{"compound": "Al2S3", "space_group": "Imm2", "method": "GLLB-SC", "electron band mass [mₑ]": 0.44}
{"compound": "X2 phase Y2SiO5", "method": "DFT (r2SCAN)", "electron band mass [mₑ]": 0.59}